low-density amorphous structure of InGaZnO4 at 5.24 grams per cubic centimetre, Zn atom (neighbours O at 1.94 and 1.96 Å; H at 1.75 Å; nearest metal Ga at 2.56 Å; 1.34 Å from the defect) at an O vacancy holding one H (charge -1; as H on metal; the missing O was bonded to 1 Ga and 2 Zn; nearest metals Zn at 1.3 Å, Zn at 1.6 Å, Ga at 1.7 Å, In at 3.1 Å and Zn at 3.5 Å)
functional: LAK ΔSCF on r2SCAN geometries
remark: not checked against measurements; a learned potential made the glass; metals trap two of the electrons, and in HSE06 such forms are almost never as stable as charge +1; without the cell's charged background, about 0.2 eV higher per unit of positive charge
ΔBE(Zn 2p) relative to the Zn mean in the defect-free film: 0.05 eV